Simulation summary

## AuNa<sub>3</sub>S<sub>2</sub> [R32, #155], keeping the Ag<sub>3</sub>AuS<sub>2</sub> lattice
HSE12s results
calculated band gap E<sub>g</sub>: 3.64 eV

## Co2Cu5Al [R-3m]
PBEsol+DMFT results
calculated band gap E<sub>g</sub>: 0.00 eV

## C<sub>6</sub>H<sub>22</sub>Br<sub>4</sub>N<sub>2</sub>Sn [P-1, #2], pressurized to 2 GPa
HSE06+D3(BJ) results
calculated band gap E<sub>g</sub>: 5.30 eV

## Pd<sub>5</sub>Re [Cmmm, #65], +2.4% (001) biaxial strain, out-of-plane dimension fixed
optPBE-vdW results
calculated band gap E<sub>g</sub>: 0.00 eV

## SnTe2 [Fd-3m]
LDA results
calculated band gap E<sub>g</sub>: 0.00 eV

## Fe<sub>2</sub>MoCrTi<sub>4</sub> [P4/mmm, #123]
PBEsol results
calculated band gap E<sub>g</sub>: 0.00 eV

## Ag<sub>2</sub>Co<sub>4</sub>NbTi [P-4m2, #115]
r2SCAN results
remark: doubtful
calculated band gap E<sub>g</sub>: 0.00 eV

## AlRhPtRu [F-43m, #216]
HSEsol results
calculated band gap E<sub>g</sub>: 0.00 eV

## MnCaNa<sub>2</sub>P<sub>2</sub>O<sub>8</sub> [P-3m1, #164]
revTPSS results
calculated band gap E<sub>g</sub>: 2.47 eV

## MoTa<sub>2</sub>O<sub>6</sub> [P-31m, #162]
revTPSS results
calculated band gap E<sub>g</sub>: 0.00 eV

## rhombohedral graphite (C) [R-3m]
r2SCAN results
calculated band gap E<sub>g</sub>: 0.00 eV
observed: C (diamond, Fd-3m): band gap = 5.5 eV (bulk)

## Si<sub>3</sub>GeC<sub>4</sub> [Cm, #8], Cm chemical order, 42% hetero-pairs
WC results
calculated band gap E<sub>g</sub>: 1.97 eV

## AlMoO<sub>2</sub> [R-3m, #166], pressurized to 16 GPa
r2SCAN results
calculated band gap E<sub>g</sub>: 0.00 eV

## MoW<sub>3</sub>Se<sub>4</sub>Te<sub>4</sub> [Pm, #6]
r²SCAN+rVV10 results
calculated band gap E<sub>g</sub>: 0.00 eV

## IrPd3 [Pm-3m]
HSE12s results
calculated band gap E<sub>g</sub>: 0.00 eV

## AuPd<sub>2</sub>Pt [P4/mmm, #123], +1% (001) biaxial strain
HSE06 results
calculated band gap E<sub>g</sub>: 0.00 eV

## GaIn<sub>2</sub>BNP<sub>3</sub> [P1, #1], +2% (010) biaxial strain, out-of-plane dimension fixed
GLLB-SC results
calculated band gap E<sub>g</sub>: 0.53 eV

## BaSi<sub>7</sub>P<sub>10</sub> [P1, #1], -0.8% (001) biaxial strain
PBEsol+D3 results
calculated band gap E<sub>g</sub>: 0.60 eV

## GaCs<sub>3</sub>F<sub>6</sub> [I4/mmm, #139]
PBEsol results
calculated band gap E<sub>g</sub>: 5.50 eV

## CuRuMg<sub>2</sub> [P4/mmm, #123], +1% (110) biaxial strain
HISS results
calculated band gap E<sub>g</sub>: 0.00 eV

## Ti2N2S [Cmc21], +1% uniaxial strain along [001]
GW (G0W0 from r²SCAN) results
remark: doubtful: the step to a band edge, which was taken from another method's bands, may not hold here
calculated band gap E<sub>g</sub>: 2.66 eV

## PdV<sub>5</sub> [C2/m, #12]
optPBE-vdW results
calculated band gap E<sub>g</sub>: 0.00 eV

## MoW3NiSi7 [Pmm2]
r2SCAN results
calculated band gap E<sub>g</sub>: 0.00 eV

## LuYSb [P4/nmm, #129]
r²SCAN+rVV10 results
calculated band gap E<sub>g</sub>: 0.00 eV

## RbICl6 [R-3m]
PBEsol results
remark: doubtful: two programs disagree under PBEsol
calculated band gap E<sub>g</sub>: 1.85 eV

## VMnInF<sub>6</sub> [P312, #149]
optB86b-vdW results
calculated band gap E<sub>g</sub>: 0.00 eV

## chalcopyrite cadmium silicon phosphide
LDA results
calculated band gap E<sub>g</sub>: 1.24 eV
observed: band gap = 2.2 eV

## Pd<sub>5</sub>Co [P-6m2, #187], -0.8% (0001) biaxial strain
r²SCAN+rVV10 results
calculated band gap E<sub>g</sub>: 0.00 eV

## Fe<sub>5</sub>BGe<sub>2</sub> [I4/mcm, #140], +3% (100) biaxial strain
PBEsol results
calculated band gap E<sub>g</sub>: 0.00 eV

## Zn<sub>4</sub>RhIrMg<sub>2</sub> [Amm2, #38]
HSE06 results
calculated band gap E<sub>g</sub>: 0.00 eV

## GaFePdHf [I-4m2, #119]
HSE06 results
calculated band gap E<sub>g</sub>: 0.00 eV

## TiCuAg3Al [Amm2]
WC results
calculated band gap E<sub>g</sub>: 0.00 eV